Simulation summary

Formula & Space group & Method & Mean electron mass [electron masses] \\
\hline
triclinic Cs$_2$PuO$_2$(OH)$_2$ & P$\bar{1}$ & r2SCAN meta-GGA & 9.00 \\
monoclinic C$_6$H$_8$I$_4$N$_4$Pb & C2/c & r2SCAN+rVV10 & 6.50 \\
CaTiGeO5 & C2/c & r2SCAN meta-GGA & 1.30 \\
orthorhombic Cd(NO$_3$)(OH)·H$_2$O & Pbca & r2SCAN+rVV10 & 4.80 \\